First-principles data

- Al4Sr in I4/mmm, neutral Al-site vacancy (V_Al) (5-fold site), 25-atom simulation cell: DFT (r2SCAN) mean outward relaxation of the nearest neighbours around the defect -0.150 Å, maximum host-atom displacement 0.154 Å
- GeSe, neutral Se-site vacancy (V_Se) in a sheet, 36-atom simulation cell: DFT (r2SCAN) electron affinity 3.7 eV
- MgCd2Te3 in Imm2, (010) surface, 13.7 Å film: PBE+D3 calculated band gap 1.7 eV
- B19′ TiNi, (010) slab, 6.0 Å thin film: DFT-PBEsol mean nearest-neighbor separation 2.440 Å, geometric slab thickness excluding atomic radii 3.814 Å, smallest interatomic separation 2.433 Å
- ZnMgF4 in Cmmm, (100) slab, 6.7 Å thin film: DFT-PBE electron affinity 4.8 eV
- TaHfSi4 in C2/m: revPBE (remark: doubtful: it includes the strain energy of another functional's geometry) formation energy from the elements -0.4 eV/atom
- HfC in I4/mmm, S at the C position (S_C), (001)-oriented, in-plane biaxial strain of +0.5%, 1 of 16 sites doped: DFT-PBEsol N(E) within ~0.4 eV of EF 0.173 states/eV per atom
- CrNbO4 in I41md, (110) surface, 7.0 Å film: DFT-PBE mean nearest-neighbor separation 1.906 Å, geometric slab thickness excluding atomic radii 6.653 Å, smallest interatomic separation 1.843 Å
- B2 NiAl in Pm-3m, (110) surface, 16.4 Å film: DFT-PBE N(E) within ~0.2 eV of EF 0.495 states/eV per atom
- NbVSe4 in P-6m2: DFT-PBE N(E) within ~0.4 eV of EF 0.574 states/eV per atom, spin polarization P close to the Fermi level -13.45 %, maximum local spin moment 1.133 Bohr magnetons
- HInO2 in Pmn21, (100) surface, 8.1 Å film: revPBE+D3(BJ) ionisation energy 6.0 eV
- δ-AuSn in P63/mmc, (10-10) surface, 11.5 Å film: MACE-MPA-0 (machine-learned potential) surface energy σ 0.5 J/m²
- FeTaSc in Fmmm, (110) slab, 6.8 Å thin film: DFT-PBEsol (remark: doubtful) mean nearest-neighbor separation 2.500 Å, geometric slab thickness excluding atomic radii 6.263 Å, smallest interatomic separation 2.421 Å
- Ag5Cl3Br2 in Immm: PET-OMAD-S (machine-learned potential) bulk modulus B 54 GPa
- fluorite-type CoSi2 in Fm-3m, (111) surface, 18.3 Å film: DFT (LDA) N(E) within ~0.2 eV of EF 0.469 states/eV per atom
- HfTiGe2Si2 in F222, (110) surface, 8.6 Å film: DFT-PBEsol surface energy σ 2.1 J/m²